Computed values

thermally driven molybdenum ALD on (110)-oriented Mo with (η5-C5H5)2MoH2, NH3 and H2 pulsed in that order (doses: 10 Pa for 2 s then 100 Pa for 10 s then 100 Pa for 10 s, with 5 s purges) was studied in a mean-field microkinetic model on RPBE//rev-vdW-DF2 (worse than guessing on published processes) (remark: this model missed its lab check; the model has no sink for the precursor's carbon, so any that stays limits growth; no growth of Mo, with solid C favoured; that may be false, as this functional puts deposition too far uphill), where its net Mo GPC at 100 °C equals 0.00 atoms/nm², its net Mo GPC at 200 °C equals 0.00 atoms/nm², its net Mo GPC at 300 °C equals 0.037 atoms/nm² and its net Mo GPC at 400 °C equals 0.14 atoms/nm².

thermal-mode ALD of Mo3Si, step 1 MoF5, step 2 SiH3Cl, on the Si-terminated Mo3Si(110) growth surface (doses: 10 Pa for 2 s then 100 Pa for 10 s, with 5 s purges) was studied in a mean-field microkinetic model on rev-vdW-DF2 (worse than guessing on published processes) (remark: this model missed its lab check; growth from the precursor alone may be false; some by-products' volatility is assumed; saturation is unsure, as dense layers rebuild the surface; by-products leave only because the model's crowding weakens their binding; self-limited growth, off the film's composition; the outcome rests on a by-product's vapour pressure, which is very unsure), where its net Mo GPC at 100 °C equals 0.33 atoms/nm² and its net Si GPC at 100 °C equals 0.66 atoms/nm².

thermal ALD of MoSi2 on Si-terminated tetragonal MoSi2(112) from MoI4, then Si2H6 (doses: 10 Pa for 2 s then 100 Pa for 10 s, with 5 s purges) was studied in a mean-field microkinetic model on optB88-vdW//rev-vdW-DF2 (worse than guessing on published processes) (remark: this model missed its lab check; growth from the precursor alone may be false; some by-products' volatility is assumed; saturation is unsure, as dense layers rebuild the surface; no growth of MoSi2, with solid MoI2 favoured; that may be false, as this functional puts deposition too far uphill; not yet steady), where its net Mo GPC at 100 °C equals 0.015 atoms/nm² and its net Si GPC at 100 °C equals -0.0097 atoms/nm².